(101) surface of α-cristobalite SiO2 with 4.9 Q³ silanols/nm², band of the Hf-C stretch of CH3 bonded to Hf (mixed with the torsion of OH bonded to Si; one mode per cell) at the reacting site after the step O-H* + HfCp2Me2 → O-Hf(C5H5)2Me* + CH4, 1.6 nm² cell; r2SCAN+rVV10 (remark: the product may have lower forms); avg. bond length (stretching bonds) 2.264 Å; bond-parallel Cartesian force constant k∥ between the two bonded atoms 8.1 eV/Å²; relative contribution of the named vibration to the band 74 %